When orthorhombic Au4Pd (Immm) is calculated with LDA (VWN), the calculated band gap is 0.00 eV.